Computed values

crystal & space group & system & theory & remark & calculated smallest valence-to-conduction band gap at the same k-point [eV] \\
\hline
Mo2RuTe4 & P-1 & - & B1WC & - & 0.748 \\
strontium peroxide & I4/mmm & - & DD-RSH-CAM & - & 6.638 \\
Sr$_2$Cu$_2$O$_5$ (strontium copper oxide) & Pbam & under uniaxial strain of +2.4% in the [100] direction & HSEsol & doubtful & 0.795 \\
intermetallic TiRuAl$_2$ & F-43m & - & ωB97X & - & 4.617 \\
MgPb4Zn2Te7 & Imm2 & - & DFT-HSE06 & - & 1.298 \\
Th$_4$N$_2$Bi$_2$SO & C222 & +1.5% biaxial strain parallel to (100), zero out-of-plane strain & DFT-r2SCAN & - & 0.506 \\
Hf4TiS4Se6 & P3m1 & - & DFT-HSE06 & - & 0.891 \\
Mg$_3$WN$_4$ (magnesium tungsten nitride) & C2/m & under biaxial strain of -0.5% in the (001) plane & RS-DDH & - & 3.983 \\